Computed values

unsupported 8-cation-layer (101) slab cleaved from ferroelectric o-Hf0.5Zr0.5O2 (Pca21), polar along c, Hf and Zr ordered in alternate layers, after adsorption of 1 HCl on each face of the 37 Å² cell by one-shot HSE06 on r²SCAN+rVV10 orbitals and geometries (remark: this method missed its lab check; it may have no barrier to the lower form; sensitive to the arrangement of H; only metastable; the k-mesh can miss a band edge) → ionisation potential from the bulk valence band maximum at the positively polarised face 7.88 eV, ionisation energy from the bulk band edge (polarisation's negative face) 9.81 eV
a free-standing (001) film of 6 cation layers cut from antipolar orthorhombic (Pbca) Hf0.5Zr0.5O2, indexed on a 10.0 × 5.2 × 5.1 Å cell, Hf and Zr in alternate planes, bare, doped with 2 La for Hf and 1 O vacancy per 53 Å² cell, dopants in the middle layers by one-shot HSE06 on r²SCAN+rVV10 orbitals and geometries (remark: not checked against measurements; the doped film is only metastable; the k-mesh can miss a band edge) → E_vac − E_VBM at the surface with the higher E_vac 7.88 eV, IP (surface with the lower vacuum level) 7.32 eV, electron affinity (EA) at the higher-vacuum-level face 3.14 eV, E_vac − E_CBM on the side where the vacuum level is lower 2.59 eV, theoretical energy band gap (counting any surface states) 4.74 eV